DFT results

[WC] Hf2Zr2P (space group P-3m1): density of states within about 0.2 eV of the Fermi level = 0.929 states/eV per atom
[PBEsol] Sn4RuP4 (space group P1): bulk modulus = 91 GPa
[GAM] Ba4SiP (space group P4/mmm): volume = 41.0 Å³ per atom
[HSE06+D3(BJ)] NS2O (space group P-1), 8 GPa: calculated smallest direct gap = 2.886 eV